Calculated properties

Q: What does r²SCAN give for BaZnOSe (Cmcm)?
A: The electronic permittivity is 5.17, the ionic permittivity is 13.8, the refractive index is 2.27, the birefringence is 0.193, the reflectance below the gap is 0.151 and the electronic polarisability is 11.6 Å³ per formula unit.

Q: What does r²SCAN and HSE06 give for BaGd2Si3O10 (P21/m)?
A: The electronic permittivity is 3.00, the ionic permittivity is 7.60, the refractive index is 1.73, the birefringence is 0.026, the reflectance below the gap is 0.072 and the electronic polarisability is 21.2 Å³ per formula unit.

Task: estimate the r²SCAN result for CsLi(NH2)2 (P6222).
Answer: electronic permittivity 2.88, ionic permittivity 9.26, refractive index 1.70, birefringence 0.060, reflectance below the gap 0.067 and electronic polarisability 8.81 Å³ per formula unit

Q: What does r²SCAN and r²SCAN+rVV10 give for Cs2PoBr6 (Fm-3m)?
A: The electronic permittivity is 3.78, the ionic permittivity is 3.08, the refractive index is 1.94, the birefringence is 0.000, the reflectance below the gap is 0.103 and the electronic polarisability is 37.7 Å³ per formula unit.